Computed values

Task: estimate the r²SCAN+rVV10 result for C13H13ClN4O6 (P-1).
Answer: hole mass (along b) 3.8 m_e and hole mass (at 6° from a) 26 m_e